DFT results

r²SCAN+rVV10 gives Ti3FeN in Cmcm an E_form of -0.92 eV atom⁻¹.
DFT-HSE06 gives Mg2Si3O8 in C2/m an E_form of -2.81 eV atom⁻¹.
DFT-r2SCAN predicts that Ti5MoC6 in C2/m has an E_form of -0.92 eV atom⁻¹.
DFT-HSE06 gives Pt3Bi4Te2 in P31m (remark: doubtful: it includes the strain energy of another functional's geometry) an E_form of -0.38 eV atom⁻¹.